First-principles data

According to PBEsol, Zr2Ge (space group I4/mcm) has an enthalpy of formation of -0.81 eV atom⁻¹.
At the r2SCANh level, VBeLiO4 (space group I-4) shows an enthalpy of formation of -2.66 eV atom⁻¹.
At the r2SCAN+U+rVV10 level, a (12-1)-oriented surface of titanium tetrafluoride (space group P1) shows a specific surface energy of 0.32 J m⁻².
According to HSE06, Mg3Zn5Pt4O16 (space group Cm) has a calculated E_g^dir of 2.84 eV, a calculated electronic band gap E_g with SOC included of 2.77 eV, a crystallographic density D_x of 7.70 g/cm³ and a decomposition energy (negative if stable) of 22 meV/atom.
According to r2SCAN, a (001)-oriented surface of Zr2HfSi4Se (space group I-4m2) has a vacuum work function of 4.89 eV.
According to derived from HSE06, and from the study of self-trapping (r2SCAN+rVV10, with the carrier's self-interaction removed), with any spin-orbit correction, Mg3Cd(O2)F6 (space group R-3) has a calculated bandgap with any SOC correction, minus the depth of the hole polaron level of 0.71 eV.
According to r2SCAN, TaInCd2O6 (space group R3) (spin-paired calculation) has a calculated band-gap energy of 2.72 eV.
At the r2SCAN level, Rh4In3Li2NaF24 (space group R-3) shows an enthalpy of formation of -2.38 eV atom⁻¹.